DFT results

Within optB88-vdW//rev-vdW-DF2, CH₃CH₂I(ads) → CH₃CHI(ads) + H(ads) on acetylacetonate-covered Mo(110) (2.3 ligands/nm²) (1.75 nm² cell, acac: acetylacetonate) (remark: the same calculation in rev-vdW-DF2 missed its lab check on clean surfaces' barriers; the layer has a lower arrangement that the search missed) is found to have an activation energy (E_a) relative to the adsorbed reactant state of 1.09 eV.
the dissociation of adsorbed N₂O into N₂* and O* on Ru(0001) bearing 1.3 2,3-dimethyl-1,3-butadiene per nm² (1.59 nm² cell, dmbd: 2,3-dimethylbutadiene) was studied in r2SCAN+rVV10//rev-vdW-DF2 (remark: the same calculation in rev-vdW-DF2 missed its lab check on clean surfaces' barriers), where its activation energy (E_a) relative to the adsorbed reactant state equals 0.20 eV, its reverse activation barrier from the separately adsorbed products equals 3.21 eV and its E_TS relative to the gas-phase reactant equals -1.35 eV.
Within optB88-vdW//rev-vdW-DF2, the reaction Rh(MeCp)(chd)* → Rh(cyclo[CH2CHCHCHCHCH])(MeCp)* + H* on Rh(211) (chd: 1,3-cyclohexadiene) (remark: the same calculation in rev-vdW-DF2 missed its lab check; an adsorbate's ring lies on the surface, and has nearly left its metal; DFT didn't follow the whole path) is found to have an activation energy (E_a) relative to the adsorbed reactant state of 0.06 eV.